Simulation summary

* non-crystalline In–Ga–Zn oxide with [In]:[Ga]:[Zn] = 2:1:1, In atom (with a share of the trapped electrons; neighbours O at 2.15, 2.20, 2.31 and 2.42 Å; nearest metal In at 2.81 Å; 1.83 Å from the defect) at an O vacancy (charge 0; the missing O was bonded to 2 In and 2 Zn; nearest metals In at 1.3 Å, In at 1.8 Å, Zn at 2.3 Å, Zn at 2.7 Å and Ga at 3.5 Å): DFT-r2SCAN (remark: a learned potential made the glass; includes a lasting rearrangement of the glass) change in atomic-sphere s occupancy Δn_s (same atom, with the defect minus without) 0.08
* In-doped ZnO (P63mc, 2.08% of Zn sites substituted, 8.8×10²⁰ cm⁻³), periodic neutral impurities, r2SCAN lattice of the undoped host, spin-orbit coupling neglected: TASK on r²SCAN geometries (remark: the same calculation in HSE06 missed its lab check) theoretical energy gap change of the dopant-free host with an equal number of excess electrons in a homogeneous neutralizing background -0.045 eV, blue shift of the absorption edge of the undoped host at the same electron concentration in jellium 1.059 eV, Drude effective mass of the pure host with as many conduction electrons on a homogeneous positive background 0.431 m₀, unscreened ħω_p (undoped host, same electron count, jellium background) 1.68 eV
* perovskite SrTiO3 with 1 Zn for Ti and 2 Nb for Ti in 4 formula units, lowest arrangement found, stress-free, space group P1, pseudocubic axes a ≤ b ≤ c: PBEsol on r²SCAN+rVV10 geometries (remark: not checked against measurements) mean Born effective charge Z*_aa of Sr 2.55 e, mean Sr BEC along b 2.58 e, site-averaged BEC of Sr along c 2.59 e, mean Born effective charge Z*_aa of Nb 6.94 e, mean Nb BEC along b 6.90 e, site-averaged BEC of Nb along c 6.88 e
* gas-phase reaction Si(iPr)4 → SiH(iPr)3 + propene: CCSD(T)//PBE0-D3(BJ) (remark: not checked against measurements) enthalpy of activation, ΔH‡, at T = 298 K for one step 365.5 kJ mol⁻¹
* non-crystalline InGaZnO₄, O atom (bonded to 3 Ga; to 1 In and 3 Ga without the defect; 2.79 Å from the defect) at an O vacancy (charge +2; the missing O was bonded to 1 In, 1 Ga and 1 Zn; nearest metals Ga at 2.3 Å, In at 2.5 Å, Zn at 2.7 Å, Ga at 2.7 Å and Ga at 3.2 Å): DFT-r2SCAN (remark: such values missed their lab check; a learned potential made the glass) ¹⁷O quadrupole coupling constant (C_Q) 3.77 MHz, η (EFG) 0.62
* an O vacancy holding one H in amorphous In-Ga oxide (In:Ga = 1:1), charge +1, with H bonded to In at 1.82 Å, In at 2.10 Å, and 2.61 Å from the nearest O: DFT-r2SCAN (remark: a learned potential made the glass; this method's wavenumbers just missed their lab check) harmonic ν_max of H 1477 cm^-1, H Bader charge -0.45 e
* wurtzite GaN in P63mc, Ti on Ga's site, charge 0, spin 1/2, about Cs symmetry, nucleus: N with 3 Ga at 1.94 Å and 1 Ti at 2.04 Å, 2.04 Å from the atom with the most spin: r²SCAN on HSE06 geometries ¹⁴N NQCC -1.47 MHz, Voronoi spin population of the atom 0.018 electrons
* bare TiN(100), ordered monolayer of the phosphonic acid C8H19O3P (R-PO(OH)2 → RPO3H* + ½ H2, R = octyl), 3.2 molecules per nm², 2 per cell: optB88-vdW on rev-vdW-DF2 geometries (remark: not checked against measurements) reaction energy per molecule relative to the uncoated surface and gas-phase molecules (negative = favorable) -4.02 eV